Calculated properties

formula  case  functional  remark  result
H-passivated InN(0001), except at the reaction site  reaction H2(g) + C2H5* → H* + C2H6(g) (exchange with a surface group; the molecule's H atom bonds to the surface group's C atom, and the rest of the molecule stays on the surface) at a surface In atom, θ_H = 0.75 ML, neighbouring In site occupied by H, cell area 1.30 nm²  rev-vdW-DF2//r2SCAN+rVV10  not checked against measurements  activation barrier (from the adsorbed state) 0.99 eV; transition-state energy (relative to the separated reactants) 0.86 eV; reverse barrier (from the adsorbed products) 1.36 eV
amorphous SiO₂ with 4.1 × 10¹⁴ OH groups/cm²  reaction O-H* + SiH3(NiPr2) → O-SiH2(NiPr2)* + H2 (first ligand exchange), computational cell spanning 1.45 nm^2  rev-vdW-DF2//r2SCAN+rVV10  r2SCAN+rVV10 missed its lab check on barriers; one patch of a glass that a learned potential made  activation barrier (from the adsorbed state) 1.53 eV
bare InP(110) facet  reaction MeOH → OMe* + H* (dissociative adsorption), 1.47 nm² simulation cell  r2SCAN+rVV10  this method missed its lab check on barriers  activation barrier (from the adsorbed state) 1.46 eV; transition-state energy (relative to the separated reactants) 0.44 eV; reverse barrier 0.92 eV
otherwise clean GaAs(110) surface  reaction In(CH3)2* → InCH3* + CH3* (decomposition of an adsorbed fragment; the group's CH3 moves to a surface Ga atom that is three or more bonds from its site, and its In atom bonds to a surface As atom that is two bonds from its site) at two bonded surface atoms (Ga-CH3 and As-In(CH3)2), 1.35 nm² simulation cell  HSE06-D3(BJ)//r2SCAN+rVV10  r2SCAN+rVV10 missed its lab check on barriers; the saddle covers only part of the step; the surface rearranged as it relaxed  activation barrier (from the start of the path) 0.24 eV
In₂O₃(111) (bixbyite, Ia-3, fluorinated surface, 3.4 F/nm²)  ligand transfer F* + AlCl(CH3)2 → CH3* + AlFCl(CH3), which hands CH3 to a top In atom (originally bonded to 3 O and 3 F; already with 2 CH3 in place of as many F; already 2.7 Å from its original site), in-plane supercell area: 1.78 nm2  rev-vdW-DF2//r2SCAN+rVV10  r2SCAN+rVV10 missed its lab check on barriers; the barrier may be largely the molecule's release from another site; the reagent may bind far more strongly at the surface's O  activation barrier (from the adsorbed state) 1.47 eV
otherwise hydrogen-covered (112̄0) face of 4H-SiC  reaction AlCl3(g) → AlCl2* + Cl* (dissociative adsorption; AlCl2 goes to the C atom and Cl to the Si atom) at two bonded surface atoms (bare Si and bare C), computational cell spanning 1.07 nm^2  rev-vdW-DF2//r2SCAN+rVV10  r2SCAN+rVV10 missed its lab check on barriers; a higher saddle may lie on the way; the saddle covers only a later part of the step  activation barrier (from the start of the path) -0.01 eV; transition-state energy (relative to the separated reactants) -2.77 eV
otherwise clean Si(111)2×2 with adatoms  reaction F* + H* → HF(g) (recombinative desorption) at an adatom and the nearest rest atom (Si-F and Ge-H), 1.54 nm² simulation cell  HSE06-D3(BJ)//r2SCAN+rVV10  r2SCAN+rVV10 missed its lab check on barriers  activation barrier 2.60 eV; reverse barrier (from the adsorbed products) 0.47 eV
hydrogen-terminated germanium (110) with one Ge-H bond per top-layer atom  etch step (*Ge)(*GeH)2GeF + HF(g) + HF(g) → (*GeH)2GeF2 + *GeH + HF(g) (HF breaking the Ge-Ge back bond, with a second HF as the proton's relay), lateral cell size: 1.36 nm²  rev-vdW-DF2//r2SCAN+rVV10  r2SCAN+rVV10 missed its lab check on barriers; the relay never takes the proton  activation barrier (from the adsorbed state) 1.74 eV; transition-state energy (relative to the separated reactants) 0.87 eV; reverse barrier (from the adsorbed products) 1.24 eV
hydrogen-terminated silicon (110) with one Si-H bond per top-layer atom  etch step (*Si)(*SiH)2Si• + NF3(g) → (*Si)(*SiH)2SiF + NF2(g) (the dangling bond taking F from NF3), lateral cell size: 1.25 nm²  HSE06-D3(BJ)//r2SCAN+rVV10 with a ωB97M-V cluster correction  r2SCAN+rVV10 missed its lab check on barriers; semilocal DFT tends to lower or remove radicals' barriers  activation barrier (from the adsorbed state) 0.31 eV; transition-state energy (relative to the separated reactants) 0.22 eV; reverse barrier (from the adsorbed products) 3.63 eV; overall barrier (largest rise from any state to a later one, desorption included) 0.31 eV
GaF3(01-12) at its fivefold site  ligand transfer F* + SiCl4 → Cl* + SiFCl3, which hands Cl to a top Ga atom (originally bonded to 5 F; already with 1 Cl in place of as many F), 2.01 nm² cell  RPBE//r2SCAN+rVV10  r2SCAN+rVV10 missed its lab check on barriers; a higher saddle may lie on the way; other bonds change too; the saddle covers only a later part of the step  activation barrier (from the adsorbed state) 0.45 eV; transition-state energy (relative to the separated reactants) 0.91 eV
GaN(101̄0) fully covered by NH₂ on the top Ga sites and H on the top N sites, one per site  reaction N-H* + Ga(NMe2)3 → N-Ga(NMe2)2* + HNMe2 (first ligand exchange), 0.99 nm² simulation cell  ωB97M-V//r2SCAN+rVV10  r2SCAN+rVV10 missed its lab check on barriers  activation barrier (from the adsorbed state) 0.95 eV; transition-state energy (relative to the separated reactants) -0.42 eV; reverse barrier (from the adsorbed products) 0.37 eV
hydrogen-covered AlN(0001̄)  reaction SiH2Cl2(g) + H* → SiH2Cl* + HCl(g) (exchange with a surface group; the molecule's Cl atom bonds to the surface group's H atom, and the rest of the molecule stays on the surface) at a surface N atom, 3/4 of top-layer atoms capped by H, 1.00 nm² supercell  rev-vdW-DF2//r2SCAN+rVV10  not checked against measurements; a higher saddle may lie on the way  activation barrier (from the adsorbed state) 3.07 eV; transition-state energy (relative to the separated reactants) 1.57 eV; reverse barrier (from the adsorbed products) 1.68 eV
fluorinated α-phase Al₂O₃(0001) with 15.3 F per square nanometre  ligand transfer F* + SiCl(CH3)3 → Cl* + SiF(CH3)3, which hands Cl to a top Al atom (originally bonded to 3 O and 3 F), in-plane supercell area: 1.37 nm2  r2SCAN+rVV10  this method missed its lab check on barriers; a lower path may exist; a surface atom is also pulled from its site  activation barrier (from the adsorbed state) 2.80 eV; transition-state energy (relative to the separated reactants) 2.48 eV; reverse barrier (from an intermediate) 2.70 eV; overall barrier (largest rise from any state to a later one, desorption included) 2.80 eV
GaP (110) surface, no adsorbates  etch step CF4(g) → CF3 (near the surface, with no covalent bond to it) + F (on 1 Ga) (CF4 breaking its C-F bond), in-plane supercell area: 1.25 nm2  HSE06-D3(BJ)//r2SCAN+rVV10  not checked against measurements; a spin crossing wasn't calculated  activation barrier (from the adsorbed state) 2.45 eV; transition-state energy (relative to the separated reactants) 2.27 eV; overall barrier (largest rise from any state to a later one) 2.45 eV
bare Al(111) surface  reaction Me* + H* → CH4 (ligand's removal by adsorbed hydrogen; following CH4 → Me* + H*), 1.10 nm² simulation cell  RPBE//r2SCAN+rVV10  not checked against measurements  activation barrier 0.95 eV; reverse barrier (from the adsorbed products) 2.02 eV
amorphous InGaZnO4 with 6.9 OH per nm²  reaction O-In(acac)2* + H2O → O-In(OH)(acac)* + Hacac (co-reactant's ligand exchange; following O-H* + In(acac)3 → O-In(acac)2* + Hacac; the grafted In is bonded to two O of the surface), 1.16 nm² cell  HSE06-D3(BJ)//r2SCAN+rVV10  r2SCAN+rVV10 missed its lab check on barriers; a higher saddle may lie on the way; one patch of a glass that a learned potential made  activation barrier (largest rise from a minimum to a saddle) 1.07 eV
β-Si3N4(0001) with 6.0 F and 6.0 NH per nm²  ligand transfer F* + SiHCl(CH3)2 → Cl* + SiHF(CH3)2, which hands Cl to a top Si atom (originally bonded to 3 N and 1 F), 1.50 nm² cell  ωB97M-V//r2SCAN+rVV10 with a CCSD(T) cluster correction  r2SCAN+rVV10 missed its lab check on barriers  activation barrier (from the adsorbed state) 2.39 eV; transition-state energy (relative to the separated reactants) 1.82 eV; reverse barrier (from the adsorbed products) 2.08 eV; overall barrier (largest rise from any state to a later one, desorption included) 2.39 eV
otherwise clean GaSb(110) surface  reaction CH3* → CH2* + H* (decomposition of an adsorbed fragment; the group's H moves to a surface Ga atom that is two bonds from its site, and its C atom bonds to a surface Sb atom that is bonded to its site) at two bonded surface atoms (Ga-CH3 and Sb-H), 1.58 nm² simulation cell  RPBE//r2SCAN+rVV10  r2SCAN+rVV10 missed its lab check on barriers; a structure isn't fully relaxed  activation barrier 3.14 eV; reverse barrier 1.78 eV
amorphous phase of TiO₂  reaction Ti-O + CH3OH → Ti-OCH3 + H-O of one molecule with one Ti-O bond, attack at the Ti of one TiO6 unit, 1.96 Å bond taken as typical, leaving O shared by 3 Ti at 99° and 102° to this bond  PBE0-D3(BJ) on r2SCAN+rVV10 geometries  barely checked against measurements; a learned potential made the glass; other bonds change too; probably about 0.2 eV too low, to judge by coupled cluster on molecules; the search is unsure in glasses with a metal; includes the molecule's move from another atom, where it may react more easily; the attacked bond doesn't fully break  activation barrier (from the molecule's lowest state beside the bond) 3.59 eV
BPSG (Si₂₈B₆P₄O₇₅ model, Si:B:P = 14:3:2)  reaction Si-O + HCl → Si-Cl + H-O of one molecule with one Si-O bond, at the bond giving the lowest saddle point located  PBE0-D3(BJ) on r2SCAN+rVV10 geometries  barely checked against measurements; the glass is a bond-switching model; probably about 0.2 eV too low, to judge by coupled cluster on molecules; a higher saddle may lie on the way  activation barrier (from the molecule's lowest state beside the bond) 1.37 eV
hydroxylated m-HfO₂(1̄11) surface with 2.3 nm⁻² terminal and 2.3 nm⁻² bridging OH  reaction O-H* + O-Si(SiCl3)Cl2* → (O)2Si(SiCl3)Cl* + HCl (later ligand exchange; following O-H* + Si2Cl6 → O-Si(SiCl3)Cl2* + HCl; the grafted Si is bonded to one OH of the surface; SiCl3 = trichlorosilyl), computational cell spanning 1.31 nm^2  rev-vdW-DF2//r2SCAN+rVV10  r2SCAN+rVV10 missed its lab check on barriers; a surface group had already gained or lost an atom, unlike in the equation; the saddle covers only part of the step; the starting fragment isn't quite the equation's  activation barrier 0.76 eV; overall barrier (largest rise from any state to a later one, desorption included) 1.16 eV
TiN(111), with a full layer of NH in the places of the next N  reaction N-H* + BCl3 → N-BCl2* + HCl (first ligand exchange), 0.93 nm² simulation cell  r2SCAN+rVV10  this method missed its lab check on barriers  activation barrier (from the adsorbed state) 0.80 eV; transition-state energy (relative to the separated reactants) -0.10 eV; reverse barrier (from the adsorbed products) 1.04 eV; overall barrier (largest rise from any state to a later one, desorption included) 0.80 eV
otherwise H-covered Ge(001) with a (2×1) reconstruction  reaction SbH3(g) → SbH2* + H* (dissociative adsorption; SbH2 goes to the Sn atom and H to the Ge atom) at the two atoms of one dimer (bare Ge and bare Sn), 2.56 nm² simulation cell  rev-vdW-DF2//r2SCAN+rVV10  r2SCAN+rVV10 missed its lab check on barriers; one fragment hasn't reached its own site  activation barrier (from the adsorbed state) 0.42 eV; transition-state energy (relative to the separated reactants) -0.22 eV
clean (110) surface of InAs  reaction Te (adatom) + As (top layer) → Te (top layer) + As (adatom) (an adatom's exchange into the top layer), 1.57 nm² simulation cell  rev-vdW-DF2//r2SCAN+rVV10  not checked against measurements  activation barrier (largest rise from a minimum to a saddle) 0.59 eV; reverse barrier (largest rise from a minimum to a saddle) 0.52 eV
zinc-blende ZnS(110), with one H2S for each top Zn, a third of them split into SH and H  reaction S-H* + WF6 → S-WF5* + HF (first ligand exchange), 1.22 nm² cell  HSE06-D3(BJ)//r2SCAN+rVV10  r2SCAN+rVV10 missed its lab check on barriers; the reference surface relaxed to a lower form  activation barrier (from the adsorbed state) 0.96 eV; transition-state energy (relative to the separated reactants) 0.62 eV; reverse barrier (from the adsorbed products) 1.08 eV; overall barrier (largest rise from any state to a later one, desorption included) 0.96 eV
amorphous phase of SnO₂  reaction Sn-O + NH3 → Sn-NH2 + H-O of one molecule with one Sn-O bond, for cleavage of one 2.05 Å bond selected for a low transition-state energy, where the attacked Sn has 5 O neighbors and the departing O has 3 Sn neighbors, with angles of 106° and 126° to the bond at that O  rev-vdW-DF2 on r2SCAN+rVV10 geometries  barely checked against measurements; a learned potential made the glass; other bonds change too; probably about 0.2 eV too low, to judge by coupled cluster on molecules; the search is unsure in glasses with a metal; includes the molecule's move from another atom, where it may react more easily; the attacked bond doesn't fully break  activation barrier (from the molecule's lowest state beside the bond) 0.44 eV
clean Si(001)-2×1, with one As atom just under the site  reaction SiH2Cl2(g) → SiHCl2* + H* (dissociative adsorption) at the two atoms of one dimer (bare Si and bare Si), 2.36 nm² cell  rev-vdW-DF2//r2SCAN+rVV10  r2SCAN+rVV10 missed its lab check on barriers  activation barrier (from the adsorbed state) 0.37 eV; overall barrier (largest rise from any state to a later one) 0.37 eV
bare W(110) surface  reaction Co(C5H5)(CO)* → Co(C5H5)* + CO* (further dissociation; following CoCp(CO)2 → Co(C5H5)(CO)* + CO*; the grafted Co is bonded to four W of the surface), 1.13 nm² simulation cell  RPBE//r2SCAN+rVV10  not checked against measurements; its electronic state is in doubt  activation barrier 0.44 eV
amorphous phase of SrTiO₃  reaction Sr-O + NH3 → Sr-NH2 + H-O of one molecule with one Sr-O bond, a single bond of length 2.41 Å selected for low TS energy, target Sr bound to 7 O, departing O bound to 2 Ti plus 1 Sr at 106° and 159° from the bond  r2SCAN on r2SCAN+rVV10 geometries  barely checked against measurements; a learned potential made the glass; other bonds change too; probably about 0.2 eV too low, to judge by coupled cluster on molecules; the search is unsure in glasses with a metal; includes the molecule's move from another atom, where it may react more easily; the attacked bond doesn't fully break  activation barrier (from the molecule's lowest state beside the bond) 0.76 eV
ScF3(100) at its fivefold site  ligand transfer F* + AlCl(CH3)2 → Cl* + AlF(CH3)2, which hands Cl to a top Sc atom (originally bonded to 5 F; already with 2 Cl in place of as many F), 1.62 nm² cell  r2SCAN+rVV10  this method missed its lab check on barriers; a lower path may exist; other bonds change too; the barrier may be largely the molecule's release from another site  activation barrier (from the adsorbed state) 1.61 eV; transition-state energy (relative to the separated reactants) -0.78 eV; reverse barrier (from the adsorbed products) 0.94 eV; overall barrier (largest rise from any state to a later one, desorption included) 2.10 eV
clean (110) surface of InSb  reaction H2O(g) → OH* + H* (dissociative adsorption; OH goes to the In atom and H to the Sb atom) at two bonded surface atoms (bare In and bare Sb), 1.80 nm² simulation cell  RPBE//r2SCAN+rVV10  r2SCAN+rVV10 missed its lab check on barriers  activation barrier (from the adsorbed state) 1.52 eV; transition-state energy (relative to the separated reactants) 1.20 eV; reverse barrier 0.46 eV
hydroxylated β-Ga2O3(010), with 5.8 terminal OH and 5.8 bridging OH per nm²  reaction O-H* + O-GaCl2* → (O)2GaCl* + HCl (later ligand exchange; following O-H* + GaCl3 → O-GaCl2* + HCl; the grafted Ga is bonded to one O and two OH of the surface), 1.37 nm² cell  ωB97M-V//r2SCAN+rVV10  r2SCAN+rVV10 missed its lab check on barriers; a lower path may exist; the saddle may be that of another motion  activation barrier 1.47 eV; reverse barrier (from the adsorbed products) 0.04 eV; overall barrier (largest rise from any state to a later one, desorption included) 1.76 eV